At the phonons alone in r2SCAN, at 300 K level, AlB2-type VB2 (P6/mmm) (spin-orbit: if heavy) shows a resistivity due to phonon scattering at room temperature, calculated with the r2SCAN functional and any correction for spin-orbit interaction of 8.04 micro-ohm cm and a r2SCAN electron mean free path at room temperature, including any spin-orbit correction of 9.6 nm.